DFT results

Ni₄W (space group I4/m); HISS; computed band gap: 0.00 eV
HgTe₄Zn₃ (space group I4̄2m); vdW-DF3-opt1; computed band gap: 0.59 eV
O₉Sc₄Sr₃ (space group R3); hybrid DFT (HSE06); conduction-band effective mass: 0.69 m_e
HfZr2SiO8 (space group Pmmn); DFT-PBEsol; computed band gap: 2.56 eV
Ga₄Se₃Te (space group Pm); HSE06+D3; computed band gap: 1.62 eV
BiCeCu₂O₂Se₂ (space group P4mm); MACE-MPA-0 (machine-learned potential) (remark: without LO-TO splitting); highest-frequency Γ mode without LO–TO splitting: 356 cm^-1
GaIr₇ (space group Fm3̄m); DFT-PBEsol; cell volume per atom: 14.0 Å3/atom
CaAgBi2 (space group P4/nmm); DFT-PBEsol; min. optical phonon freq. at Γ (imag. as negative): 29.35 cm^-1